DFT results

parallel bilayer MoSi2N4, stacking halfway between AbBcBbA BcCaCcB and AbBcBbA CaAbAaC (sites lettered from the bottom, anions in capitals), at -4% biaxial strain, sites lettered from the bottom, anions in capitals | HSE06-D3(BJ) on r2SCAN+rVV10 geometries (remark: not checked against measurements; sensitive to the layer spacing, which this method didn't relax) | energy relative to AbBcBbA BcCaCcB stacking: 12.21 meV per unit cell
a bilayer of MoSiGeN4 (N-Ge-N-Mo-N-Si-N from the bottom) on WSi2N4 midway between AbBcBbA BcCaCcB and AbBcBbA CaAbAaC stacking, sites lettered from the bottom, anions in capitals, strained to a common lattice | r2SCAN+rVV10 (remark: not checked against measurements) | energy relative to AbBcBbA BcCaCcB stacking: 15.92 meV per unit cell | interlayer spacing between the facing atomic planes: 3.013 Å | electrostatic potential step (vacuum above minus below): 580.2 mV